DFT results

the intermediate structure of parallel bilayer WSe2 halfway between the AbA BcB and AbA CaC configurations (-4% in-plane biaxial strain, sites labeled bottom to top, uppercase for anions and lowercase for cations) was studied in optB86b-vdW (remark: not checked against measurements; sensitive to the choice of valence shells), where its stacking energy relative to AbA BcB equals 13.04 meV per unit cell and its van der Waals gap (distance between facing atomic planes) equals 3.366 angstrom.
a Janus H-WSTe monolayer (S-W-Te, Te facing up) on a single MoSe2 layer in AbA CaC registry (site letters run upward, cations lowercase and anions uppercase, layers constrained to equal in-plane lattice constants) was studied in optB86b-vdW (remark: not checked against measurements; sensitive to the choice of valence shells), where its stacking energy relative to AbA BcB equals 6.73 meV per unit cell and its van der Waals gap (distance between facing atomic planes) equals 3.088 angstrom.
Within r²SCAN+rVV10, a bilayer of MoSSe (S-Mo-Se from the bottom) on MoSe2 with its upper layer shifted 5/12 of the cell's long diagonal from AbA AbA stacking (sites lettered from the bottom, anions in capitals, strained to a common lattice, AbA BcB is at 1/3) (remark: not checked against measurements) is found to have a stacking energy relative to AbA BcB of 9.88 meV per unit cell, a van der Waals gap (distance between facing atomic planes) of 3.208 angstrom and an out-of-plane potential difference (top minus bottom, in vacuum) of 605.2 mV.
a bilayer of WSSe (S-W-Se from the bottom) with its upper layer shifted 5/6 of the cell's long diagonal from AbA AbA stacking (sites lettered from the bottom, anions in capitals, AbA BcB is at 1/3) was studied in r²SCAN+rVV10 (remark: not checked against measurements), where its stacking energy relative to AbA BcB equals 45.07 meV per unit cell, its van der Waals gap (distance between facing atomic planes) equals 3.548 angstrom and its out-of-plane potential difference (top minus bottom, in vacuum) equals 1387.1 mV.
a bilayer of WSSe (S-W-Se from the bottom) on MoSSe (S-Mo-Se from the bottom) in AbA CaC stacking (site letters run upward, cations lowercase and anions uppercase, layers constrained to equal in-plane lattice constants) was studied in optB86b-vdW (remark: not checked against measurements; sensitive to the choice of valence shells), where its stacking energy relative to AbA BcB equals 6.13 meV per unit cell and its van der Waals gap (distance between facing atomic planes) equals 3.143 angstrom.
a parallel bilayer of WS2 in AbA AbA stacking (at +1% biaxial strain, sites lettered from the bottom, anions in capitals) was studied in r²SCAN+rVV10 (remark: not checked against measurements), where its stacking energy relative to AbA BcB equals 67.83 meV per unit cell and its van der Waals gap (distance between facing atomic planes) equals 3.726 angstrom.
Within optB86b-vdW, a parallel bilayer of H-MoTe2 in AbA AbA stacking (-1% in-plane biaxial strain, sites labeled bottom to top, uppercase for anions and lowercase for cations) (remark: not checked against measurements; sensitive to the choice of valence shells) is found to have a stacking energy relative to AbA BcB of 86.32 meV per unit cell and a van der Waals gap (distance between facing atomic planes) of 4.174 angstrom.
Within r²SCAN+rVV10, a bilayer of WSSe (Se-W-S from the bottom) on MoSe2 midway between AbA BcB and AbA CaC stacking (site letters run upward, cations lowercase and anions uppercase, layers constrained to equal in-plane lattice constants) (remark: not checked against measurements) is found to have a stacking energy relative to AbA BcB of 13.15 meV per unit cell, a van der Waals gap (distance between facing atomic planes) of 3.400 angstrom and an out-of-plane potential difference (top minus bottom, in vacuum) of -673.7 mV.
Within rev-vdW-DF2, a bilayer of MoSSe (Se-Mo-S from the bottom) on MoSSe (S-Mo-Se from the bottom) in AbA AbA stacking (sites lettered from the bottom, anions in capitals) (remark: not checked against measurements; sensitive to the choice of valence shells) is found to have a stacking energy relative to AbA BcB of 67.82 meV per unit cell and a van der Waals gap (distance between facing atomic planes) of 3.798 angstrom.
a bilayer of H-WSTe (Te-W-S from the bottom) on WSe2 with its upper layer shifted 7/12 of the cell's long diagonal from AbA AbA stacking (sites lettered from the bottom, anions in capitals, strained to a common lattice, AbA BcB is at 1/3) was studied in r²SCAN+rVV10 (remark: not checked against measurements), where its stacking energy relative to AbA BcB equals 2.07 meV per unit cell, its van der Waals gap (distance between facing atomic planes) equals 3.537 angstrom and its out-of-plane potential difference (top minus bottom, in vacuum) equals -1360.6 mV.
Within LDA, a parallel bilayer of MoSe2 midway between AbA BcB and AbA CaC stacking (at -4% biaxial strain, sites lettered from the bottom, anions in capitals) (remark: not checked against measurements) is found to have a stacking energy relative to AbA BcB of 15.90 meV per unit cell and a van der Waals gap (distance between facing atomic planes) of 3.276 angstrom.
Within RPA@PBEsol on r²SCAN+rVV10 geometries, a parallel bilayer of MoSe2 on WSe2 midway between AbA BcB and AbA CaC stacking (sites lettered from the bottom, anions in capitals, strained to a common lattice) (remark: not checked against measurements; sensitive to the layer spacing, which this method didn't relax) is found to have a stacking energy relative to AbA BcB of 14.72 meV per unit cell.
Within LDA, Janus WSSe (S-W-Se from bottom to top) on monolayer WSe2 with AbA CaC stacking (site letters run upward, cations lowercase and anions uppercase, layers constrained to equal in-plane lattice constants) (remark: not checked against measurements) is found to have a stacking energy relative to AbA BcB of 9.51 meV per unit cell, a van der Waals gap (distance between facing atomic planes) of 3.014 angstrom, an out-of-plane potential difference (top minus bottom, in vacuum) of 672.9 mV, an interlayer shear mode (SM) frequency for rigid layers of 16.1 cm-1 and a rigid-layer breathing mode frequency of 26.6 cm-1.
a parallel bilayer of H-WTe2 on H-MoTe2 in AbA AbA stacking (sites lettered from the bottom, anions in capitals, strained to a common lattice) was studied in rev-vdW-DF2 (remark: not checked against measurements; sensitive to the choice of valence shells), where its stacking energy relative to AbA BcB equals 89.19 meV per unit cell and its van der Waals gap (distance between facing atomic planes) equals 4.173 angstrom.
Within optB86b-vdW, a Janus H-MoSTe monolayer (S-Mo-Te, Te facing up) on a single MoSe2 layer in AbA CaC registry (site letters run upward, cations lowercase and anions uppercase, layers constrained to equal in-plane lattice constants) (remark: not checked against measurements; sensitive to the choice of valence shells) is found to have a stacking energy relative to AbA BcB of 8.79 meV per unit cell and a van der Waals gap (distance between facing atomic planes) of 3.066 angstrom.